| formula | symmetry | method | energy of formation [eV/atom] |
|---|---|---|---|
| ZnHg3Te4 | #215 | DFT (LDA) | -0.2 |
| Ni3Fe | #166 | PET-OMat-S (machine-learned potential) | 0.0 |